Computed values

Q: What does SG4 give for substitutional antimony on the ruthenium site in WC-type ruthenium monoboride (1 in every 18 substituted)?
A: The average DOS within approximately ±0.4 eV of the Fermi level is 0.299 states/eV per atom.

Task: estimate the r2SCAN result for substitutional gallium on the silicon site in Hf5Si3 [P63/mcm, no. 193] (1 in every 12 substituted).
Answer: average DOS within approximately ±0.4 eV of the Fermi level 0.442 states/eV per atom

Q: What does r2SCAN give for TaPd [P4/nmm, no. 129]?
A: The average DOS within approximately ±0.4 eV of the Fermi level is 0.565 states/eV per atom.

Task: estimate the r²SCAN+rVV10 result for a neutral manganese antisite on the silicon site in MnFeSi2 [P4/mmm, no. 123] (32 atoms/cell) (remark: doubtful: the cells may be in different spin or electronic states, so their differences needn't come from the stated change).
Answer: average DOS within approximately ±0.4 eV of the Fermi level 0.434 states/eV per atom

Task: estimate the AM05 result for Ru4Co4Cu8Al15Cd [I4mm, no. 107].
Answer: average DOS within approximately ±0.4 eV of the Fermi level 0.359 states/eV per atom and maximum spin magnetic moment on a single atom 0.011 Bohr magnetons

Task: estimate the r²SCAN+rVV10 result for YRu2Ga2B [P4/mmm, no. 123].
Answer: average DOS within approximately ±0.4 eV of the Fermi level 0.335 states/eV per atom

Task: estimate the HSE06 result for N substituting for O (site 1 of 4) in HfW2TiO8 [Imm2] (3.12% N) (remark: doubtful: a missing or small moment may come from starting with too little spin, or none).
Answer: average DOS within approximately ±0.4 eV of the Fermi level 0.171 states/eV per atom

Q: What does PBEsol give for MgCu2O3 [Pmmn]?
A: The average DOS within approximately ±0.4 eV of the Fermi level is 0.365 states/eV per atom.

Task: estimate the PBEsol result for Ir substituting for Pt in PtMn [P4/mmm] (1 in 16) (remark: doubtful: the run may have ended in a false, metastable or unconverged electronic or spin state).
Answer: average DOS within approximately ±0.4 eV of the Fermi level 0.737 states/eV per atom and maximum spin magnetic moment on a single atom 3.465 Bohr magnetons

Task: estimate the r2SCAN result for substitutional silver on the rhodium site in ScRh2Si2 [I4/mmm, no. 139] (1 in every 10 substituted).
Answer: average DOS within approximately ±0.4 eV of the Fermi level 0.444 states/eV per atom

Q: What does PBEsol give for Ga5Al3N6P2 [Cm, no. 8]?
A: The average DOS within approximately ±0.4 eV of the Fermi level is 0.037 states/eV per atom.

Task: estimate the r2SCAN result for a neutral copper antisite on the chromium site in CuZnCr4S8 [I-4m2, no. 119] (28 atoms/cell).
Answer: average DOS within approximately ±0.4 eV of the Fermi level 0.329 states/eV per atom, spin polarization near EF 57.27 %, total magnetic moment per cell 17.14 Bohr magnetons and maximum spin magnetic moment on a single atom 2.952 Bohr magnetons

Q: What does LDA give for a neutral vanadium antisite on the aluminum site in VCuAl [I4mm, no. 107] (27 atoms/cell)?
A: The average DOS within approximately ±0.4 eV of the Fermi level is 0.650 states/eV per atom.

Q: What does HSE06 give for Zr2TiPt2Ni [P21/m, no. 11]?
A: The average DOS within approximately ±0.4 eV of the Fermi level is 0.485 states/eV per atom.

Q: What does SOGGA give for LaGa6Al [P4/mmm, no. 123]?
A: The average DOS within approximately ±0.4 eV of the Fermi level is 0.352 states/eV per atom.

Task: estimate the HSE06 result for Y2RuCoSi2 [P-4m2, no. 115].
Answer: average DOS within approximately ±0.4 eV of the Fermi level 0.376 states/eV per atom

Task: estimate the r2SCAN result for substitutional cobalt on the nickel site (next to 3 Ge and 3 Si) in Pt4Ni4Ge5Si3 [Cm, no. 8] (1 in every 8 substituted).
Answer: average DOS within approximately ±0.4 eV of the Fermi level 0.307 states/eV per atom

Q: What does r²SCAN+rVV10 give for a neutral vacant lanthanum site (14-fold site) in La5Co2Ge [Fmmm, no. 69] (32 atoms/cell)?
A: The average DOS within approximately ±0.4 eV of the Fermi level is 0.880 states/eV per atom.

Q: What does HSE06 give for Ti4GaGeN2 [P-6m2]?
A: The average DOS within approximately ±0.4 eV of the Fermi level is 0.351 states/eV per atom.

Task: estimate the r²SCAN+SOC result for LaRuIn5 [P4/mmm, no. 123].
Answer: average DOS within approximately ±0.4 eV of the Fermi level 0.414 states/eV per atom

Q: What does r²SCAN+D3(BJ) give for substitutional sodium on the tantalum site in tantalum disulfide [R-3m, no. 166] (1 in every 8 substituted)?
A: The average DOS within approximately ±0.4 eV of the Fermi level is 0.363 states/eV per atom.

Task: estimate the BEEF-vdW result for a neutral Au vacancy (8-fold site) in BaAu3Si [C2/m] (30-atom cell).
Answer: average DOS within approximately ±0.4 eV of the Fermi level 0.365 states/eV per atom

Task: estimate the PBEsol result for a neutral vacant tin site (4-fold site) in TiSn2 [Fddd, no. 70] (36 atoms/cell).
Answer: average DOS within approximately ±0.4 eV of the Fermi level 0.796 states/eV per atom

Task: estimate the PBEsol result for substitutional zinc on the gallium site (14-fold site) in Ir3PtGa4 [P4/mmm, no. 123] (1 in every 16 substituted).
Answer: average DOS within approximately ±0.4 eV of the Fermi level 0.265 states/eV per atom

Q: What does r2SCAN give for TaV3Co2 [Fmm2, no. 42]?
A: The average DOS within approximately ±0.4 eV of the Fermi level is 1.038 states/eV per atom and the ΔE_mix vs. I4/mcm Ta2Co and I4/mcm V2Co is 28.03 meV per atom.

Q: What does r2SCAN give for substitutional gallium on the zinc site in MgAgZn2 [I4/mmm, no. 139] (1 in every 16 substituted)?
A: The average DOS within approximately ±0.4 eV of the Fermi level is 0.261 states/eV per atom.

Q: What does r2SCAN give for Fe substituting for Co (site 6 of 6) in Co3Pd2 [P3m1] (5.56% Fe)?
A: The average DOS within approximately ±0.4 eV of the Fermi level is 0.756 states/eV per atom, the spin polarization near EF is -65.26 %, the total magnetic moment per cell is 39.39 Bohr magnetons and the maximum spin magnetic moment on a single atom is 3.337 Bohr magnetons.

Q: What does BLYP give for substitutional antimony on the cobalt site in D019 MoCo3 (1 in every 18 substituted)?
A: The average DOS within approximately ±0.4 eV of the Fermi level is 1.102 states/eV per atom, the spin polarization near EF is 0.13 %, the total magnetic moment per cell is 1.465 Bohr magnetons and the maximum spin magnetic moment on a single atom is 0.213 Bohr magnetons.

Task: estimate the HSE06 result for CoCrFeO4 [Imma, no. 74] (remark: not the ground state).
Answer: average DOS within approximately ±0.4 eV of the Fermi level 0.000 states/eV per atom and maximum spin magnetic moment on a single atom 4.033 Bohr magnetons

Q: What does r2SCAN give for a neutral vanadium antisite on the cobalt site (next to 8 Si) in VCo3Si5 [I-4m2, no. 119] (36 atoms/cell)?
A: The average DOS within approximately ±0.4 eV of the Fermi level is 0.374 states/eV per atom.

Task: estimate the SG4 result for substitutional antimony on the germanium site in MgPt7Ge2Bi2 [Fmmm, no. 69] (1 in every 4 substituted).
Answer: average DOS within approximately ±0.4 eV of the Fermi level 0.534 states/eV per atom

Q: What does r2SCAN give for a neutral hafnium antisite on the iron site in HfTiFe2Ir2Ga2 [P-4m2, no. 115] (32 atoms/cell) (remark: doubtful)?
A: The average DOS within approximately ±0.4 eV of the Fermi level is 0.331 states/eV per atom, the spin polarization near EF is 49.57 %, the total magnetic moment per cell is 2.23 Bohr magnetons and the maximum spin magnetic moment on a single atom is 1.292 Bohr magnetons.